DFT results

## gas-phase dissociative electron attachment e⁻ + BMe2(Me-amd) → BMe2 + Me-amd⁻, Me-amd: N,N'-dimethylacetamidinato
PBE0-D3(BJ)//ωB97X-D3(BJ) results
remark: not checked against measurements
0 K thermochemical limit for the reaction: 3.45 eV

## gas-phase dissociative ionization e⁻ + Ti(CH2tBu)Cl3 → Ti(CH2tBu)Cl2⁺ (rearranged) + Cl + 2 e⁻
ωB97M-V//ωB97X-D3(BJ) results
remark: not checked against measurements
0 K thermochemical limit for the reaction: 11.19 eV

## the gas-phase dissociative ionization e⁻ + P(NEtMe)2(OH) → P(NEtMe)2⁺ + OH + 2 e⁻
PBE0-D3(BJ)//ωB97X-D3(BJ) results
remark: not checked against measurements
0 K thermochemical limit for the reaction: 9.39 eV

## the gas-phase dissociative ionization e⁻ + MnEt(CO)4 → Mn(CO)4⁺ + C2H5 + 2 e⁻
r²SCAN-D4//ωB97X-D3(BJ) results
remark: not checked against measurements; a ground state's spin is unsure
0 K thermochemical limit for the reaction: 10.40 eV